Calculated properties

Mg₁₁Ga₁₈S₃₆ (P1, no. 1) by HSE06 => heat of formation -1.0 eV atom⁻¹
Mg₅Zn₂O₇ (Pmmn, no. 59) by r²SCAN => heat of formation -2.6 eV atom⁻¹